Computed values

- Pt4Ag in C2/m, (001) surface, 17.9 Å film: r2SCAN average nearest-neighbor distance 2.710 Å, vertical distance between the film's topmost and bottommost nuclei 16.51 Å, smallest interatomic separation 2.638 Å